Crystal, Case, Theory, Remark, "min. d(Pt–Cu), adsorbate Pt to surface Cu [Å]"
Pt(MeCp)Me3 on bare Cu(100), "molecular adsorption, coverage 0.99 nm⁻²", rev-vdW-DF2, "partly dissociated, with a bond stretched by over 18%", 2.65